Computed values

When the (110) facet of GeMgO₆Y₂ (Pmc2₁) is calculated with G0W0@r2SCAN, with the vacuum from r2SCAN, the E_vac − E_CBM (G0W0, most stable face) is 2.52 eV and the E_vac − E_VBM (G0W0, lowest-energy surface) is 7.66 eV.